Simulation summary

Crystal, Symmetry, Case, Functional, Workfunction [eV]
BaLa3 intermetallic, P4/mmm, "(110) surface plane, 13.1-Å-thick slab", HSE06, 2.49
Nb4W5 intermetallic, I4/mmm, "(100) surface plane, 14.4-Å-thick slab", r2SCAN, 3.93
VP (vanadium phosphide), I4_1md, "(100) surface plane, 14.1-Å-thick slab", HSE06, 4.50
Pd6CuGa5 intermetallic, P2/m, "(001) surface plane, 18.4-Å-thick slab", r2SCAN, 4.74